DFT results

1. NiAs-type IrSn: r²SCAN lattice constant a 3.9899 Å, lattice constant c 5.6338 Å; vs observed: a = 3.98 Å (B8_1)
2. monoclinic HfO2(001) between TaN(001) electrodes, O atom (bonded to 2 Hf at 1.98 to 2.19 Å and 1 Ta at 2.09 Å; 3.0 Å from the defect's centre; 2.0 Å into the monoclinic HfO2(001) from the electrode's outer plane) at O on N's site (in the electrode's outer plane) in a stack: LAK ΔSCF on r²SCAN geometries (remark: atoms' shifts narrowly missed their lab check; one small model of the interface; the stack has a lower, rebuilt form; the shift's zero is unsure by a few tenths of an eV) core-level O 1s binding-energy shift (relative to the mean line 3 to 5.5 Å from the metal in the monoclinic HfO2(001) without the defect) -0.22 eV
3. α-cristobalite SiO2(101) with 4.9 single silanols per nm², Sn atom (bonded to 4 Cl, and to O of the surface) of intact adsorbed SnCl4, coverage 0.61 per nm²: r²SCAN on r²SCAN+rVV10 geometries Bader charge of Sn (ground state) 2.10 e, Bader charge of Sn (with the core hole, counting its charge) 2.28 e, adsorbate's gain of Bader electrons with the core hole (which overstates the charge transfer) 0.11
4. O-site Cl in amorphous In-Ga mixed oxide ([In]:[Ga] = 2:1), at an O site originally bonded to Ga at 1.85 Å, Ga at 1.87 Å, In at 2.30 Å, Fermi level at the conduction band minimum, against ½Cl2 and ½O2: DD-PBE0 (remark: a learned potential made the glass; not checked against measurements; one site in one model; may include the glass's own relaxation) formation energy (charge +1) 1.72 eV